DFT results

According to PBEsol on HSE06 geometries, zinc substituting for gallium complexed with a gallium antisite on the arsenic site (Zn(Ga)–Ga(As)) in cubic gallium(III) arsenide (charge 0, spin 1/2, about Cs symmetry, nucleus: As with 4 Ga at 2.46 to 2.48 Å, 3.77 Å from the atom with the most spin, mean of 2 alike) (remark: probably depends on the cell's size) has a quadrupole coupling constant e²qQ/h of ⁷⁵As of 20.3 MHz and a spin-up minus spin-down electron count in the atom's Voronoi cell of 0.026 electrons.